Simulation summary

The F_{O}-V_{Ga} associate in β-gallia (No. 12) (4 O around the Ga site (mean 1.84 Å) and 3 Ga around the O site (mean 1.91 Å), M = 2 μ_B for charge 0, 1 μ_B for charge -1) was studied in HSE06 hybrid DFT (remark: the carrier changes its orbital on the way; the host also self-traps holes; such barriers missed their lab check, and real ones can be far lower), where its Marcus barrier for hole capture in charge state -1 equals 0.00 eV.
Within CCSD(T) with measured sublimation enthalpies and rev-vdW-DF2's formation energy of the solid, the reaction Ti(CH3)Cl3(g) + 4 SiH2Cl2(g) → TiSi2(s) + 2 SiCl2(g) + CH4(g) + 7 HCl(g) is found to have a ΔH(298 K) of reaction of 6.57 eV.
Within transition-state theory on HSE06-D3(BJ)//r2SCAN+rVV10, the ligand transfer F* + AlCl(CH3)2 → Cl* + AlF(CH3)2, which hands Cl to the added Zr atom (originally bonded to 6 F) on β-ZrF4(100) with one extra ZrF4 unit (cell area 1.54 nm²) (remark: r2SCAN+rVV10 missed its lab check on barriers; a higher saddle may lie on the way; a lower path may exist; the products lie above the transition state; the saddle may be that of another motion) is found to have a log10 k (k in s⁻¹) at 150 °C, starting from the adsorbed state of 7.8, a log10 k (k in s⁻¹) at 250 °C, starting from the adsorbed state of 8.8 and a log10 k (k in s⁻¹) at 350 °C, starting from the adsorbed state of 9.5.
Within HSE06 ΔSCF on r2SCAN geometries, an O atom (neighbours Ga at 1.85 Å (which has 4 O), Zn at 1.93 Å (4 O), Zn at 2.09 Å (3 O), Zn at 2.13 Å (3 O); 3.22 Å from the defect) at an O vacancy (charge 0; the missing O was bonded to 1 Ga and 3 Zn; nearest metals Zn at 1.5 Å, Zn at 1.6 Å, Zn at 1.9 Å, Ga at 1.9 Å and Zn at 3.7 Å) in amorphous ternary oxide containing gallium and zinc in a mole ratio of 1 to 1 (remark: not checked against measurements; a learned potential made the glass) is found to have an O 1s XPS binding energy shift vs. the mean over O atoms in the defect-free film of -0.47 eV.